Calculated properties

Q: What does r²SCAN give for RuCoP₄ in No. 10?
A: The nearest-neighbour spacing d(P–P) is 2.22 Å, the shortest Co–P bond length is 2.24 Å and the shortest Ru–P bond length is 2.35 Å.

Task: estimate the r2SCAN+rVV10 result for C₅H₁₂N₈O₈ in No. 82.
Answer: shortest H–N bond length 1.02 Å, shortest C–H bond length 1.09 Å, shortest O–N bond length 1.23 Å and nearest-neighbour spacing d(C–C) 1.54 Å